formula & symmetry & case & method & result \\
\hline
Li3NbO4 & P-1 & - & DFT-r2SCAN & calculated E_gap 4.8 eV \\
ZnHfWO6 & P-421m & - & r²SCANh & net spin moment 0.0 μ_B/atom \\
La2TiAu4O2 & Ccce & - & DFT-r2SCAN & net spin moment 0.0 μ_B/atom \\
Ir2OS3 & P21/c & - & r²SCAN+rVV10 & calculated smallest direct band-gap energy Eg,dir 1.17 eV \\
Hf5C2 & P63/mmc & - & DFT-r2SCAN & ΔEf -0.6 eV atom⁻¹ \\
MgAl10O16 & R3m & - & DFT-r2SCAN & average volume per atom 9 Å3/atom \\
Zr2NiAs2 & P63/mmc & (10-14) surface, no spin & DFT-r2SCAN & vacuum work function 4.0 eV \\
GaSi5 & P-3m1 & - & DFT-r2SCAN & ΔEf 0.0 eV atom⁻¹ \\